Simulation summary

harmonic transition-state theory on optB88-vdW//rev-vdW-DF2 gives SiI₂(ads) → SiI(ads) + I(ads) on NiSi(111) with mixed Ni/Si termination (remark: the same calculation in rev-vdW-DF2 missed its lab check on barriers; the saddle has no imaginary mode on a rigid slab; the surface itself rearranges; the barrier may be too low, as DFT didn't follow the whole path) a log10 of the backward rate constant in site⁻¹ s⁻¹ at 300 °C and unit coverages of 4.6 and a log10 of the reactive sticking probability at 300 °C of 0.0.

HSE06 on r2SCAN geometries predicts that an In atom (bonded to 5 O at 2.03 to 2.31 Å) in amorphous InGaZnO4 (defect-free, quenched sample 2) (remark: such values missed their lab check, which had only other elements; a learned potential made the glass) has a ¹¹⁵In NMR quadrupolar coupling parameter C_Q of -326 MHz.

RPBE//rev-vdW-DF2 gives the reaction CH2CH* → CH2C* + H* on Al-terminated γ-TiAl(110) an activation energy from the adsorbed reactant of 0.35 eV.

harmonic transition-state theory on RPBE//rev-vdW-DF2 gives the reaction SiH2OH* → SiH2* + OH* on Ru(10-11) (remark: the barrier may be far too high, as the path may not begin at the reactant's lowest pose; no saddle, as the path falls straight to the products) a log10 k_f(200 °C) in s⁻¹ of -0.4, a log10 k_f(300 °C) in s⁻¹ of 1.8, a log10 k_f(400 °C) in s⁻¹ of 3.3 and a log10 of the backward rate constant in site⁻¹ s⁻¹ at 300 °C and unit coverages of 8.5.